r2SCAN predicts that Ag5Cu3 (space group I4mm) has an average DOS within approximately ±0.2 eV of the Fermi level of 0.248 states/eV per atom. PBEsol gives W2Mn4GeSi (space group P4/mmm) an average DOS within approximately ±0.2 eV of the Fermi level of 0.455 states/eV per atom, a Voigt–Reuss–Hill shear modulus of 118.3 GPa, a Young's modulus E in the Hill approximation of 310.7 GPa, an elastic constant C11 of 448.0 GPa, an elastic constant C12 of 182.2 GPa and an elastic constant C13 of 188.6 GPa. LDA predicts that Ba2InP2 (space group Cmc21) (+1.5% biaxial strain in the (001) plane) (remark: doubtful) has an average DOS within approximately ±0.2 eV of the Fermi level of 0.318 states/eV per atom. r2SCAN predicts that Sc2CoRh3Sn2 (space group Fmmm) (+1.5% uniaxial strain along [100]) has an average DOS within approximately ±0.2 eV of the Fermi level of 0.525 states/eV per atom, an E(ε) − E(0) of 1.128 meV atom⁻¹ and a uniaxial tensile stress (negative in compression) of 1.785 GPa. revTPSS gives TaAu2 (space group Cmmm) an average DOS within approximately ±0.2 eV of the Fermi level of 1.020 states/eV per atom. WC gives Ti3Te (space group Pm-3n) (-1% uniaxial strain along [001]) an average DOS within approximately ±0.2 eV of the Fermi level of 1.521 states/eV per atom. r2SCAN+SOC gives TiNb3Ga4 (space group Pmm2) (+3% biaxial strain in the (001) plane) an average DOS within approximately ±0.2 eV of the Fermi level of 0.447 states/eV per atom. LDA predicts that Mg2Sc2Hf (space group I4/mmm) (on the lattice of Mg2Sc2Ti) has an average DOS within approximately ±0.2 eV of the Fermi level of 0.869 states/eV per atom. WC predicts that PdNi3Au3In3 (space group P3m1) has an average DOS within approximately ±0.2 eV of the Fermi level of 0.522 states/eV per atom. WC gives MnCo2Pb (space group Fm-3m) (on the lattice of MnCo2Sn) an average DOS within approximately ±0.2 eV of the Fermi level of 0.350 states/eV per atom, an avg. Fermi velocity vF of 5.391 10⁵ m/s, a spin polarisation in the vicinity of the Fermi level of 69.24 % and a highest spin moment of any atom of 3.170 μ_B. HSE06 predicts that Mn3Fe3Pt2Ni2 (space group P4mm) (remark: doubtful: it relaxed to a cell whose proportions differ from the given one's by over 8%) has an average DOS within approximately ±0.2 eV of the Fermi level of 0.293 states/eV per atom, a spin polarisation in the vicinity of the Fermi level of -18.51 % and a highest spin moment of any atom of 4.197 μ_B. HSE06 predicts that SnReS4 (space group P3m1) has an average DOS within approximately ±0.2 eV of the Fermi level of 0.179 states/eV per atom. r2SCAN predicts that Pt5Si (space group P-62m) has an average DOS within approximately ±0.2 eV of the Fermi level of 0.812 states/eV per atom. HSE06 gives Ca2TaPt4Si3 (space group P-4m2) an average DOS within approximately ±0.2 eV of the Fermi level of 0.472 states/eV per atom, a Voigt–Reuss–Hill shear modulus of 39.88 GPa, a Young's modulus E in the Hill approximation of 109.7 GPa, an elastic constant C11 of 176.9 GPa, an elastic constant C12 of 112.0 GPa and an elastic constant C13 of 133.7 GPa. LDA predicts that Zr2PdSi2 (space group Immm) (at 3 GPa) has an average DOS within approximately ±0.2 eV of the Fermi level of 0.634 states/eV per atom. HSE06 predicts that SnSiTe3 (space group P-31m) (+0.75% biaxial strain in the (0001) plane) has an average DOS within approximately ±0.2 eV of the Fermi level of 0.331 states/eV per atom.